Simulation summary

r2SCAN predicts that W substituting for Cd in zinc-blende CdTe in F-43m (1 in 16) (remark: doubtful) has a net spin moment of the cell of 0.208 μB and a largest spin moment on one atom of 0.145 μB.

r2SCAN predicts that the S_O defect in LiLa2FeO6 in R-3 (doped with 16.7% sulfur) (remark: not the ground state) has a net spin moment of the cell of 3 μB and a largest spin moment on one atom of 2.508 μB.

r2SCAN+D3(BJ) predicts that the In_Ge defect in post-perovskite magnesium metagermanate (doped with 8.33% indium) has a net spin moment of the cell of 1 μB and a largest spin moment on one atom of 0.095 μB.

r2SCAN gives the Cd_V defect in scheelite-type yttrium orthovanadate in I41/a (1 of 4 replaced) a net spin moment of the cell of 3 μB and a largest spin moment on one atom of 0.627 μB.

PBEsol+SOC predicts that Zn substituting for Si (site 1 of 2) in keatite (SiO2) in P43212 (1 in 12) has a net spin moment of the cell of 2.001 μB, a largest spin moment on one atom of 0.371 μB and a largest orbital moment on one atom, in size of 0.006 μB.

TASK predicts that the neutral H_i defect in Ba2VPO7 in Cm (33-atom supercell) has a net spin moment of the cell of 1 μB and a largest spin moment on one atom of 1.042 μB.

optB88-vdW predicts that the F_Si defect (site 2 of 3) in orthorhombic barium disilicide (1 of 16 replaced) has a net spin moment of the cell of 0.999 μB and a largest spin moment on one atom of 0.367 μB.

revTPSS predicts that the Mn_Ge defect (site 2 of 3) in calcium metagermanate wollastonite in P-1 (1 of 6 replaced) has a net spin moment of the cell of 3 μB and a largest spin moment on one atom of 2.543 μB.

LDA gives the Ag_Hf defect in HfGeO4 (hafnium germanate) in C2/c (1 of 4 replaced) a net spin moment of the cell of 0.985 μB and a largest spin moment on one atom of 0.283 μB.

LDA predicts that the neutral Mn_i defect in MnCr2S4 (manganese thiochromite) in P-1 (28-atom supercell) (remark: doubtful: the moment doesn't fit the electron count, so bands are partly filled on this k-mesh) has a net spin moment of the cell of 2.174 μB and a largest spin moment on one atom of 3.350 μB.

r2SCAN predicts that the Cr_Mg defect in magnesium metasilicate post-perovskite in Cmcm (1 of 12 replaced) has a net spin moment of the cell of 4 μB and a largest spin moment on one atom of 3.307 μB.

r2SCAN gives Al substituting for Sn in KSn2I5 in Fmmm (1 in 8) a net spin moment of the cell of 1 μB and a largest spin moment on one atom of 0.359 μB.

r2SCAN predicts that the neutral V_Zn defect in RbLiZnSe2 in I-4m2 (25-atom supercell) has a net spin moment of the cell of 2 μB and a largest spin moment on one atom of 0.168 μB.

optB86b-vdW gives the neutral Na_i defect in CsNaPb2Br6 in R3 (30-atom supercell) (remark: doubtful: the moment doesn't fit the electron count, so bands are partly filled on this k-mesh) a net spin moment of the cell of 0.599 μB and a largest spin moment on one atom of 0.092 μB.

PBEsol+U gives the Pd_Zn defect in B3 zinc oxide (1 of 16 replaced) a net spin moment of the cell of 2.031 μB and a largest spin moment on one atom of 1.087 μB.

PBEsol predicts that the As_S defect in hexagonal lanthanum oxysulfide in P-3m1 (16.7% As doping, +3% biaxial strain in the (0001) plane) has a net spin moment of the cell of 1 μB and a largest spin moment on one atom of 0.306 μB.

PBEsol predicts that N substituting for O (site 2 of 2) in CuAsO4 in C2/c (12.5% N) has a net spin moment of the cell of 1 μB and a largest spin moment on one atom of 0.626 μB.

PBEsol predicts that P substituting for O (site 1 of 2) in Pb2SeO4F2 in C2/c (1 in 16) has a net spin moment of the cell of 1 μB and a largest spin moment on one atom of 0.419 μB.

PBEsol predicts that the Sb_S defect (site 2 of 2) in 4H-zinc sulfide in P63mc (1 of 16 replaced) (remark: doubtful: the moment doesn't fit the electron count, so bands are partly filled on this k-mesh) has a net spin moment of the cell of 0.556 μB and a largest spin moment on one atom of 0.134 μB.

rVV10 gives the I_Se defect (site 3 of 3) in Ba2UCu2Se5 in C2/m (1 of 15 replaced) a net spin moment of the cell of 7 μB and a largest spin moment on one atom of 2.096 μB.

WC predicts that the Cd_Al defect in AlSnO3 in P-31m (1 of 6 replaced) has a net spin moment of the cell of 1 μB and a largest spin moment on one atom of 0.131 μB.

PBEsol predicts that the Ge_P defect (site 2 of 5) in In5AlP5Sb in P3m1 (1 of 15 replaced) (remark: doubtful: the moment doesn't fit the electron count, so bands are partly filled on this k-mesh) has a net spin moment of the cell of 0.526 μB and a largest spin moment on one atom of 0.041 μB.

PBEsol predicts that the La_W defect in 2H-tungsten disulfide (1 of 8 replaced) has a net spin moment of the cell of 0.941 μB and a largest spin moment on one atom of 0.165 μB.

PBEsol+SOC gives the S_Br defect (next to 2 Be) in CsBeBr3 in Cmc21 (1 of 18 replaced) a net spin moment of the cell of 0.995 μB, a largest spin moment on one atom of 0.433 μB and a largest orbital moment on one atom, in size of 0.009 μB.

PBEsol predicts that Ag substituting for Mg (site 1 of 2) in Mg2CoWO6 in R3 (1 in 8) has a net spin moment of the cell of 13 μB and a largest spin moment on one atom of 2.638 μB.

r2SCAN predicts that the Zn_Pd defect (site 3 of 4) in Cr2MnPd9 in P4/mmm (1 of 36 replaced) (remark: doubtful) has a net spin moment of the cell of 44.82 μB.

PBEsol+U gives the neutral Vac_V defect in Mg2V2O7 (magnesium pyrovanadate) in C2/c (44-atom supercell) a net spin moment of the cell of 1 μB and a largest spin moment on one atom of 0.396 μB.

optB88-vdW predicts that the Na_Al defect in rhombohedral perovskite lanthanum aluminate (1 of 8 replaced) has a net spin moment of the cell of 1.911 μB and a largest spin moment on one atom of 0.103 μB.

r2SCAN gives the Re_Ca defect in CaGe2O5 in P-1 (1 of 4 replaced) a net spin moment of the cell of 3.074 μB.

r2SCAN predicts that the O_P defect (site 3 of 3) in In4P2AsSb in Pmm2 (1 of 8 replaced) (remark: doubtful: the moment doesn't fit the electron count, so bands are partly filled on this k-mesh) has a net spin moment of the cell of 0.556 μB and a largest spin moment on one atom of 0.025 μB.

mTASK gives the Cd_Al defect (site 2 of 2) in Sc3Ga3Al2N8 in Cmm2 (1 of 4 replaced) a net spin moment of the cell of 1 μB and a largest spin moment on one atom of 0.272 μB.

sX-LDA predicts that In substituting for Pb in SrPbSe2 in P4/mmm (1 in 8) has a net spin moment of the cell of 1 μB and a largest spin moment on one atom of 0.380 μB.